DFT results

According to r²SCAN, a Ga atom (bonded to 5 O; 3.89 Å from the defect) at an O vacancy (charge 0; the missing O was bonded to 2 In and 1 Zn; nearest metals In at 1.9 Å, Zn at 2.3 Å, Zn at 2.6 Å, In at 2.7 Å and Zn at 3.2 Å) in amorphous In-Ga-Zn-O (In:Ga:Zn = 2:1:2) (remark: not checked against measurements; a learned potential made the glass; it may ionize in a larger cell; with the core hole its sign may differ) has an initial-state Ga 1s core-level shift (CLS) from the mean Ga binding energy in the defect-free film of -0.30 eV and a Ga 1s binding energy shift in the initial-state approximation, relative to the same atom without the defect of -0.15 eV.
At the r²SCAN level, a Ga atom (bonded to 4 O; 3.23 Å from the defect) at interstitial H (charge -1; as H on metal; nearest metals In at 1.8 Å, Ga at 2.9 Å, Ga at 3.0 Å, Ga at 3.2 Å and Ga at 3.3 Å) in amorphous InGaO_x (In/Ga = 1/1) (remark: not checked against measurements; a learned potential made the glass; usually not the lowest form at this charge; without the cell's charged background, about 0.2 eV higher per unit of positive charge; with the core hole its sign may differ) shows an initial-state Ga 1s core-level shift (CLS) from the mean Ga binding energy in the defect-free film of 0.01 eV and a Ga 1s binding energy shift in the initial-state approximation, relative to the same atom without the defect of -0.23 eV.